Computed values

compound & case & theory & remark & result \\
\hline
interstitial C near the interface of SiO₂ with the ±c faces of 4H-SiC & 3.3 Å into the amorphous SiO2 from interface 1, the Si face, (0001), of 4H-SiC against SiO2, bonded to 1 O + 1 Si at charge +2, bonded to 1 O + 2 Si at charge -2 & HSE06 & one site in one model; includes a wider rearrangement of the stack; this method missed its lab check & thermodynamic charge-state transition energy (+1/0) measured from the valence band top of amorphous SiO₂ 2.83 eV; energy from the +1/0 transition level up to the amorphous SiO₂ CBM 4.64 eV; E(0/-1) − EV in terms of the 4H-SiC valence band edge 2.71 eV; 0/-1 ionization level below the CBM of 4H-SiC 0.43 eV; thermodynamic charge-state transition energy (0/-1) measured from the valence band top of amorphous SiO₂ 5.01 eV; energy from the 0/-1 transition level up to the amorphous SiO₂ CBM 2.46 eV \\
acac-release step SiH₂OC(CH₃)(CHC(CH₃)(O))* ⟶ acac* + SiH₂* at the Mo(321) surface & acac: acetylacetonate & harmonic transition-state theory on RPBE//rev-vdW-DF2 & - & decadic logarithm of the forward rate coefficient in s⁻¹ at 200 °C 10.1; decadic logarithm of the forward rate coefficient in s⁻¹ at 300 °C 10.8; decadic logarithm of the forward rate coefficient in s⁻¹ at 400 °C 11.2; common logarithm of the rate constant of the back reaction in s⁻¹ per site, at 300 °C and unit coverages 2.6 \\